DFT results

According to r2SCAN+rVV10, a (10-10)-oriented surface of AuCoO2 in R-3m (slab thickness = 8.3 Å) has a theoretical bandgap energy of 0.00 eV.
At the MS0 level, Cu2CdPbTe4 in Fmm2 shows a theoretical bandgap energy of 0.00 eV.
According to DFT-HSE06, a (010)-oriented surface of CuAlSSe in Cc (slab thickness = 3.8 Å) has a theoretical bandgap energy of 3.65 eV.
At the DFT-HSE06 level, the (110) surface of HfIr5Al4 in P4/mmm (6.3 Å film) shows a theoretical bandgap energy of 0.00 eV.
At the DFT (LDA) level, AgHg2BSe4 in I-4 shows a theoretical bandgap energy of 0.00 eV.
At the DFT-HSE06 level, a (001)-oriented surface of Ca5Se4Te in I4/m (slab thickness = 11.9 Å) shows a theoretical bandgap energy of 3.00 eV.
According to DFT-r2SCAN, a (100)-oriented surface of Zr2TiGeO8 in Cmmm (slab thickness = 9.9 Å) has a theoretical bandgap energy of 1.53 eV.
At the DFT-r2SCAN level, Mn8Co4Si3Ge in P-43m (remark: doubtful) shows a theoretical bandgap energy of 0.00 eV.